Calculated properties

| Compound | Symmetry | System | Theory | Remark | Result |
|---|---|---|---|---|---|
| orthorhombic AsLiO₄Zn | Imma, orthorhombic | - | r²SCAN | - | mass density 4.87 g/cm3; formation energy with respect to competing phases 127 meV atom⁻¹; cohesive energy Ec 4.11 eV per atom |
| monoclinic GeNa₂S₃ | P2₁/c, monoclinic | - | HSE | - | computed smallest direct gap 3.65 eV; computed band-gap energy (incl. SOC) 3.65 eV |
| tetragonal BeGeP₂(112) | I4̄2d, tetragonal | - | r²SCAN | may be polar | surface energy γ 1.33 J m-2 |
| monoclinic Mg₂Te₃Zn | Cc, monoclinic | gap: HSE06, wavelength: 440, thickness: 500 | r²SCAN with independent particles and HSE06's gap, at 440 nm | - | refractive index at 440 nm (for photon energies below the direct gap) 2.84; birefringence at 440 nm (if below the direct band gap) 0.031 |